Q: What does GGA-PBEsol give for Cu on Mo's site at the 1/2⟨111⟩ screw dislocation in Mo (Im-3m) (Burgers vector 1/2⟨111⟩, line along ⟨111⟩, one defect per 8.1 Å of line) (remark: the same calculation in r2SCAN missed its lab check in other metals)?
A: The defect–dislocation interaction energy, with attraction counted as positive is 0.76 eV.

Q: What does r²SCAN give for the Zr-Na pair (Zr$_\text{Si}$–Na$_\text{i}$) in alpha-quartz SiO$_{2}$ (P3$_{2}$21) (charge state +1) (remark: such values missed their lab check)?
A: The initial-state Si 2p core-level binding energy shift relative to the pristine crystal for an atom 4.1 Å from the defect center is 1.03 eV, the initial-state O 1s core-level binding energy shift relative to the pristine crystal for an atom 4.2 Å from the defect center is 0.99 eV and the initial-state Si 2p core-level binding energy shift relative to the pristine crystal for an atom 4.3 Å from the defect center is 0.99 eV.